Calculated properties

1. hydroxylated α-cristobalite SiO$_{2}$(101) (single silanols, 4.9 OH/nm²), Si atom (in C2H9N2Si; bonded to H and 2 N, and to O of the surface) of the adsorbed product of the step O-SiH(NMe2)2* + NH3 → O-SiH(NH2)(NMe2)* + HNMe2 (earlier: SiH(NMe2)3 binds at O-H and loses NMe2 as HNMe2), coverage = 0.61/nm2: r2SCAN ΔSCF on r2SCAN+rVV10 geometries (remark: its lab check passed, but had no case like this; the product may have lower forms) Si 2p3/2 BE (vs. E$_{vac}$ of the adsorbate-free surface, one-point calibration to experiment) 107.59 eV, Si 2p3/2 chemical shift referenced to the substrate's own Si 2p3/2 line -1.06 eV, initial-state component of the Si 2p3/2 binding energy shift with respect to the substrate line -0.93 eV, final-state relaxation term in BE(Si 2p3/2) − BE(substrate Si 2p3/2) -0.13 eV
2. bare Si$_{0.5}$Ge$_{0.5}$(100) in the p(2×2) buckled-dimer reconstruction, surface Si atom (bonded to Si and 2 Ge, and to C of the adsorbate; 0.4 Å below the adsorbate-free surface's top heavy atom) beside reacted AlMe2Cl (split into CH3AlCl (on Ge and Si) and CH3 (on Si)), coverage = 0.82/nm2: PBEsol ΔSCF on r2SCAN+rVV10 geometries (remark: its lab check passed, but had no case like this; one random arrangement of the alloy; other products may be lower) Si 2p3/2 BE (vs. E$_{vac}$ of the adsorbate-free surface, one-point calibration to experiment) 104.49 eV, Si 2p3/2 chemical shift referenced to the substrate's own Si 2p3/2 line 0.19 eV
3. bare Si(100) p(2×2) surface with tilted dimers, Si atom (in Cl3Si; bonded to 3 Cl, and to Si of the surface) of the adsorbed product of the step SiCl3* → SiCl2* + Cl* (earlier: Si2Cl6 dissociates at its bond to SiCl3; SiCl3 = trichlorosilyl), coverage = 0.85/nm2: r2SCAN ΔSCF on r2SCAN+rVV10 geometries (remark: its lab check passed, but had no case like this; the product may have lower forms) Si 2p3/2 BE (vs. E$_{vac}$ of the adsorbate-free surface, one-point calibration to experiment) 107.37 eV, Si 2p3/2 chemical shift referenced to the substrate's own Si 2p3/2 line 3.13 eV, initial-state component of the Si 2p3/2 binding energy shift with respect to the substrate line 2.26 eV, final-state relaxation term in BE(Si 2p3/2) − BE(substrate Si 2p3/2) 0.87 eV
4. clean (010) face of orthorhombic NiSi (Pnma, shortest axis b), surface Si atom (bonded to 4 Ni and Si, and to N of the adsorbate; 0.1 Å above the adsorbate-free surface's top heavy atom; one of 2 alike) beside reacted Ta(NMe2)5 (split into C8H24N4Ta (on Ni and Si) and C2H6N (on Ni and Si)), coverage = 0.44/nm2: RPBE ΔSCF on r2SCAN+rVV10 geometries (remark: its lab check passed, but had no case like this; the thin slab distorts; the surface is metastable, as it has a lower form; other products may be lower) Si 2p3/2 core-level binding energy relative to E$_{F}$ (calibrated against one experimental peak) 99.95 eV, Si 2p3/2 chemical shift referenced to the substrate's own Si 2p3/2 line 0.27 eV